diamond cubic Si (Fd-3m), Pt on Si's site next to interstitial O, charge -1, Cs symmetry, local vibrational mode: the highest of 2, an asymmetric Si-O-Si stretch by HSE06 at r2SCAN's lattice → harmonic wavenumber (64-site cell, one k-point) 1113 cm-1
amorphous SiO2 with a surface OH density of 4.1 nm⁻², band of the Hf-N stretch of N bonded to two C and Hf (mixed with the rock of CH3 bonded to C; 2 modes per cell) at the reacting site after the step O-H* + O-Hf(NEtMe)3* → (O)2Hf(NEtMe)2* + HNEtMe (earlier: Hf(NEtMe)4 binds at O-H and loses NEtMe as HNEtMe), slab model with a cell area of 1.5 nm² by PBEsol (remark: such values missed their lab check in r2SCAN+rVV10; one small patch, and a learned potential made the glass; the product may have lower forms) → harmonic wavenumber (intensity-weighted mean) 573 cm-1